Simulation summary

MoYN3 (No. 15) by HSE -> HSE06 lattice thermal conductivity in the a direction at 300 K from the phonon BTE 6.28 W/m-K, κL along b at 300 K (BTE, HSE06) 5.06 W/m-K, lattice thermal conductivity along the c axis at 300 K (BTE, HSE06) 9.60 W/m-K, Λ50 at 300 K (phonon BTE, HSE06) 36.4 nm, mean lattice contribution to the thermal conductivity at 300 K with all elements monoisotopic (Boltzmann equation, HSE06) 7.06 W/m-K, four-phonon scattering rate normalized to the total rate for heat-carrying phonons at 300 K (BTE at the HSE06 level) 4.0 %
AlRh4Mg3(310) (No. 229) by r²SCAN -> E_surf 2.04 J m⁻²
Nb3In2Se4S2 (No. 187) by r2SCAN+rVV10 -> plasma energy along the a direction 2.32 eV, b-axis plasma frequency 2.32 eV, plasma frequency ωp along c 1.11 eV, largest plasma energy ħω_p along any direction 2.32 eV
Si2Se (Cmcm) by an optimally tuned hybrid (PBE-based) -> optimally tuned αSR 33.6 %, second central moment of the Wannier function used in the tuning procedure 2.26 Å²
BaV8O16 (P-1) by r2SCAN+U -> modulus of rigidity (G) 52 GPa, modulus of elasticity 140 GPa
TmCuO2 (R-3m) by HSE -> formation enthalpy -2.57 eV per atom
Al2InN3 (No. 186) by HSE -> calculated min. direct gap 2.47 eV
Rh6BaB4 (No. 191) by r²SCAN -> width of the photon-energy range with indefinite permittivity 0.00 eV, CIE 1976 a,b chroma 9, perceptual lightness L* 76, a* (CIE 1976 L*a*b*) 2, CIELAB yellow-blue coordinate b* 9, lowest principal plasma energy 3.49 eV
pyrochlore Pt2Nd2O7 by HSE -> lattice thermal conductivity along the most conductive direction at 300 K from the Boltzmann transport equation with HSE06 14.25 W/m-K
MoNaO3 (No. 221) by r²SCAN -> lowest principal plasma energy 5.19 eV, ratio of the second-largest to the largest principal plasma energy 1, flat-surface absorptance averaged over the solar spectrum 32 %, visible light transmittance of a film 10 nm thick 97 %, localized surface plasmon resonance quality factor −ε1/ε2 at 633 nm 5.60, reflectivity at 633 nm 85 %
Tl3SbS3 (R3m) by DD-r2SCANH with spin-orbit coupling -> DD-r2SCANH minimum direct gap minus fundamental gap 0.24 eV
CaLaCrVO6 (Pc) by HSE06, on the structure from r2SCAN+U -> ε_inf 5.25